Calculated properties

Calculations on Sc$_{3}$GaBAl$_{3}$N$_{8}$ (Pm, #6) with r2SCAN (remark: doubtful: the cell and its end members may not have kept one structure) yield an E$_{mix}$ (ref. Sc$_{3}$Ga$_{2}$Al$_{3}$N$_{8}$ and Sc$_{3}$B$_{2}$Al$_{3}$N$_{8}$, both Pm) of 33.61 meV per atom.